Calculated properties

- surface step BHOC(CF₃)(CHC(CF₃)(O))* → BOC(CF₃)(CHC(CF₃)(O))* + H* on the Rh(100) surface: rev-vdW-DF2 TS B···H distance (bond cleavage) 1.77 Å, imaginary frequency of the transition state (magnitude, rigid slab) 449 cm^-1, Bader charge on the adsorbate in the transition state (net) -0.83 e, ZPVE correction to the forward barrier height -0.06 eV